Computed values

Crystal	Space group	System	Functional	Result
KSnSb	P63mc	-	r2SCAN+rVV10	theoretical EP at the smallest direct gap 1.64 eV
Na2Ba2Po2O	I4/mmm	-	r²SCAN	theoretical EP at the smallest direct gap 0.00 eV
Na2NiP2	Cmcm	-	r²SCAN	theoretical EP at the smallest direct gap 1.88 eV; theoretical absorption onset relative to the band gap 0.23 eV
monoclinic Sr₂Sb₂O₂Se₃	#15	-	r2SCAN+rVV10	theoretical EP at the smallest direct gap 1.58 eV
rhombohedral YInSe₂	#166	gap: HSE06, wavelength: 589, thickness: 500	r²SCAN	theoretical EP at the smallest direct gap 0.98 eV
MgIn2Se4	P21/m	gap: HSE06, wavelength: 1550, thickness: 500	r²SCAN	theoretical EP at the smallest direct gap 2.75 eV
hexagonal Na₂Zn₂AsP	#187	-	r2SCAN+rVV10	theoretical EP at the smallest direct gap 6.42 eV
orthorhombic Au₂BrCl	#51	gap: HSE06, wavelength: 589, thickness: 500	r2SCAN+rVV10	theoretical EP at the smallest direct gap 0.03 eV
monoclinic TiNbSbO₆	#14	-	r²SCAN	theoretical EP at the smallest direct gap 0.00 eV
CuPt-ordered InGaP₂	#160	-	r²SCAN	theoretical EP at the smallest direct gap 4.14 eV
monoclinic KI₂Cl	#10	gap: HSE06, wavelength: 589, thickness: 500	r2SCAN+rVV10	theoretical EP at the smallest direct gap 0.00 eV
orthorhombic RbCu₂TaS₄	#28	-	r²SCAN	theoretical EP at the smallest direct gap 0.00 eV
K3P4F3	P2/m	gap: HSE06, wavelength: 589, thickness: 500	r²SCAN	theoretical EP at the smallest direct gap 1.98 eV
rhombohedral KMg₄As₃	#166	-	r2SCAN+rVV10	theoretical EP at the smallest direct gap 1.84 eV; theoretical absorption onset relative to the band gap 0.44 eV
PbSn(OH)4	C2	gap: HSE06, wavelength: 589, thickness: 500	r2SCAN+rVV10	theoretical EP at the smallest direct gap 0.94 eV
monoclinic Na₂TiO₃	#14	gap: G0W0, wavelength: 278, thickness: 500	r2SCAN+rVV10	theoretical EP at the smallest direct gap 0.12 eV